Calculated properties

wolfram in No. 229, step edge parallel to [0-11] (vicinal tilt toward (100)) between (211) terraces, non-reconstructed (311) vicinal slab, 1 ML step height, 7.3 Å terrace width; DFT-PBEsol; relaxation-induced lowering of the step energy E<sub>step</sub> per repeat unit along the edge 58 meV; excess broken bonds over the flat terrace per repeat unit of the step edge (bond length ≤ 3.28 Å) 0.67; periodicity L along the step direction 4.46 Å; h<sub>step</sub> 1.29 Å